Simulation summary

* Y-Ga-Sn compound Y2Ga2Sn (space group #65): r²SCAN width of hyperbolic range 0.00 eV, mean interband ε2 from 800 to 2500 nm 34
* Ni-Ir-Zn compound Ni14IrZn (space group #38): r²SCAN volume 11.0 Å³/atom
* Sr-Ca-Zn-In compound SrCaZn2In2 (space group #164): r²SCAN states at the Fermi level 0.29 per eV per atom
* CsTiAt3 (space group #194): r2SCAN+rVV10 shifted to the HSE06 gap computed onset above band gap 0.26 eV, onset of direct absorption at 10 per μm 3.92 eV, direct absorption at 589 nm 0.00 per μm, efficiency of an ideal solar cell 0.5 μm thick by direct absorption 8.1 %
* C11H17ClPd (space group #2): r2SCAN + SOC r2SCAN gap with the coupling 3.16 eV
* FeVCl6 (iron vanadium chloride) (space group #15): r2SCAN+U+rVV10 elastic constant (C46) 0.5 GPa
* SrPtGeO5 (space group #15): r²SCAN mean Bader charge (Sr) 1.66 e, mean Bader charge (Pt) 1.68 e, mean Bader charge (Ge) 2.42 e, mean Bader charge (O) -1.15 e
* Ti-Ga compound Ti4Ga3 (space group #191): r²SCAN formation energy -0.48 eV/atom